Calculated properties

crystal	functional	remark	Mo-N distance in the transition state (breaking bond) [Å]	magnitude of the transition state's imaginary frequency (rigid slab) [cm-1]	net Bader charge on the adsorbate in the transition state [e]	zero-point correction to the forward barrier [eV]
reaction Mo(CH3C(CH2)(CH3)N)* → Mo* + CH3C(CH2)(CH3)N* on Mo/N-terminated β-Mo2N(001)	rev-vdW-DF2	the barrier may be too low, as DFT didn't follow the whole path	2.79	102	-0.92	-0.01